First-principles data

C17H13NO4 (P21) / r²SCAN+rVV10 shifted to the HSE06 gap / refractive index in the long-wavelength limit: 1.87 / high-frequency dielectric constant ε_∞: 3.50 / index of refraction n for 589 nm light: 1.96 / birefringence Δn at long wavelengths: 0.417 / birefringence (λ = 589 nm): 0.511 / V-number: 11
K3InCr2Cl9 (P-3m1) / r²SCAN+U+rVV10 / In 5s PDOS at E_F (states/eV/In atom): 0.15 / In 5p PDOS at E_F (states/eV/In atom): 0.014 / Cr 3d PDOS at E_F (states/eV/Cr atom): 0.33 / Cl 3p PDOS at E_F (states/eV/Cl atom): 0.028
M-SbOF / r²SCAN+rVV10 / n(F 2p) per atom summed over filled states: 5.6 / band center ε_2p − E_VBM of occupied F states: -3.84 eV
Mg2MnB6 (Pbam) / r2SCAN / d_NN(B–B): 1.71 Å / d_NN(Mn–B): 2.20 Å / d_NN(Mg–B): 2.40 Å
La6Ag5Zn (Immm) / r2SCAN / d_NN(La–Ag): 3.27 Å / d_NN(La–Zn): 3.28 Å
Ag2HgSnTeS3 (Cm) / HSE06 / calculated band-gap energy: 0.7 eV
RbTiVBr6 (C2/c) / r²SCAN+U+rVV10 / m_h* along a: 17 m_0 / m_h* along b: 28 m_0
UIn3 (Pm-3m) / r2SCAN / mean net atomic charge of U from Bader analysis: 1.14 e / mean net atomic charge of In from Bader analysis: -0.38 e
2H-GaAs / r2SCAN / elastic shear modulus: 47.1 GPa / modulus of elasticity in tension: 116 GPa / Poisson ratio (ν): 0.23 / density ρ: 5.28 g/cm3 / bulk modulus −V(∂P/∂V): 72.1 GPa / Ranganathan–Ostoja-Starzewski anisotropy index: 0.21; vs observed: GaAs (F-43m): Poisson's ratio 0.24; GaAs (cubic, F-43m): density 5.32 g/cm³ (298 K), bulk modulus 75 GPa; GaAs (phase not stated): shear modulus 46.6 GPa (isotropic average); GaAs (zincblende, F-43m): Young's modulus 120 GPa
KHgMnBr6 (P-31c) / r²SCAN+U+rVV10 / principal EFG component V_zz at the K site: -0.40 ×10²¹ V/m² / η_Q(K): 0.00 / magnitude of the K quadrupole coupling constant: 0.586 MHz / highest ν_NQR(K): 0.293 MHz / principal EFG component V_zz at the Mn site: -0.45 ×10²¹ V/m² / η_Q(Mn): 0.00
C26H34N2O4S4 (P-1) / r²SCAN+rVV10 / n(N 2p) per atom summed over filled states: 3.2 / band center ε_2p − E_VBM of occupied N states: -4.81 eV / n(S 3p) per atom summed over filled states: 3.8 / band center ε_3p − E_VBM of occupied S states: -3.21 eV
rock-salt AgBr (Fm-3m) / r2SCAN / C11: 66.1 GPa / C12: 35.0 GPa / C44: 7.5 GPa; vs observed: C11 56.3 GPa (rock-salt, single crystal, 300 K), C12 33 GPa (rock-salt, single crystal, 300 K), C44 7.2 GPa (single crystal, 293 K, ultrasonic)
La5Sn2Si (Pbam) / r2SCAN / enthalpy of formation: -0.8 eV atom⁻¹
Sc2Ru3Ga (R-3m), 99Ru nuclear gamma resonance (NGR) spectrum / r2SCAN / isomeric shift of ruthenium referred to Ru metal: 0.00 mm/s / electric quadrupole interaction parameter eQV_zz for ruthenium: -0.57 mm/s / principal EFG component V_zz at the Ru site: -7.38 ×10²¹ V/m² / η_Q(Ru): 0.71
Pd3Ga (P4/mbm) / r2SCAN / enthalpy of formation: -0.5 eV atom⁻¹
Cd2Ti3O8 (C2/m) / r2SCAN / average electron effective mass: 1.80 m_0
La2CoCrO6 (P21/c) / r²SCAN+U / magnetic moment: 0.3 Bohr magnetons per atom
Y4Al3 (P6/mmm) / r2SCAN / density of states at the Fermi energy: 0.71 per eV per atom
Rb2K3IO6 (C2/m) / r2SCAN / d_NN(I–O): 1.90 Å / d_NN(K–O): 2.62 Å / d_NN(Rb–O): 2.77 Å
HfAgZn4 (P4/mmm) / r2SCAN / d_NN(Zn–Zn): 2.61 Å / d_NN(Ag–Zn): 2.74 Å / d_NN(Hf–Zn): 2.88 Å
Rb7Au3O2 (I4/mmm) / r2SCAN / average electron effective mass: 0.57 m_0
Rh2VTe6 (C2/m) / r²SCAN+rVV10 / product of resistivity and electron mean free path along the least favourable axis: 63.3 ×10⁻¹⁶ Ω m²
RaMgPH (P3m1) / r2SCAN / mean net atomic charge of Ra from Bader analysis: 1.40 e / mean net atomic charge of Mg from Bader analysis: 1.58 e / mean net atomic charge of P from Bader analysis: -2.18 e / mean net atomic charge of H from Bader analysis: -0.80 e
VW2Mo5 (I4/mmm) / r2SCAN (remark: metallic, and in good metals electrons carry most of the heat) / bulk/shear modulus ratio: 2.15 / v_l: 6.09 km/s / v_t: 3.26 km/s / mean sound velocity v_m: 3.64 km/s / Debye temperature: 436 K / minimum phonon thermal conductivity: 1.1 W/(m K)
CsMn2SnCl8 (P-3) / r²SCAN+U+rVV10 / ΔE_hull: 133 meV/atom / density ρ: 3.21 g/cm3 / formation enthalpy with spin-orbit coupling: -1.503 eV atom⁻¹
Sr5In2P6 (Pbam) / r²SCAN+rVV10 / m_e* (DOS): 0.75 m_0 / conduction-band effective DOS at 300 K: 1.6e+19 cm^-3 / energy separation to the next conduction band: 0.00 eV / hole effective mass m_h*: 0.67 m_0 / hole DOS mass m_dh: 2.4 m_0 / VB effective density of states at 300 K: 9.1e+19 cm^-3
Ta6MnSn2 (P-62m) / r2SCAN / Mn spin moment magnitude (with SOC): 1.21 Bohr magnetons / net spin moment μ_S from a spin-orbit calculation: 0.75 μB per formula unit
C22H12Cl2 (P21/c) / r²SCAN+rVV10 / average electron effective mass: 2.40 m_0
half-Heusler ThRhSb / r²SCAN+rVV10 / elastic shear modulus: 48.3 GPa / modulus of elasticity in tension: 128 GPa / Poisson ratio (ν): 0.33 / density ρ: 10.2 g/cm3 / bulk modulus −V(∂P/∂V): 124 GPa / Ranganathan–Ostoja-Starzewski anisotropy index: 0.46
Ba2PtO4 (I4/mmm) / r2SCAN / average QTAIM atomic volume of Ba: 23.0 Å³ / average QTAIM atomic volume of Pt: 12.1 Å³ / average QTAIM atomic volume of O: 13.0 Å³
Hg2Mo2TeO9 (P21/c) / r2SCAN / m_h* (3° from a): 0.84 m_0 / hole effective mass at 3 degrees from the direction perpendicular to the ab plane: 2.2 m_0 / m_h* along b: 2.8 m_0
CsKAs2P (Fmmm) / r²SCAN+rVV10 shifted to the HSE06 gap / calculated absorption onset energy minus bandgap: 0.17 eV / photon energy at which the direct absorption coefficient reaches 10 μm⁻¹: 1.57 eV / α_dir(589 nm): 32 per μm / maximum theoretical PV efficiency for a 0.5-micrometer-thick absorber (direct absorption only): 25.8 %